According to DFT (r2SCAN), CuNiZr (Cmcm, no. 63) has a Ni quadrupolar coupling constant CQ (absolute value) of 10.2 MHz, a highest Ni NQR frequency of 5.40 MHz, a Cu-site Vzz of 5.35 ×10²¹ V/m², a Cu-site field-gradient asymmetry parameter of 0.19, a Cu quadrupolar coupling constant CQ (absolute value) of 28.5 MHz and a highest Cu NQR frequency of 14.3 MHz.